First-principles data

amorphous SiO₂ surface with OH at an areal density of 4.1 nm⁻², surface O atom (bonded to Si, and to Hf of the adsorbate; accepting an H bond from O; 0.4 Å below the adsorbate-free surface's top heavy atom) beside reacted Hf(NEtMe)4 (turned into C12H33HfN4 (with H from the slab, on O)), coverage 0.69 per nm²; PBEsol ΔSCF on r2SCAN+rVV10 geometries (remark: its lab check passed, but had no case like this; one small patch, and a learned potential made the glass; the surface is metastable, as it has a lower form; other products may be lower); core-level O 1s binding energy (from the vacuum level of the adsorbate-free surface, calibrated to one measured line): 536.39 eV; core-level O 1s binding-energy shift (relative to the substrate's own line): -1.77 eV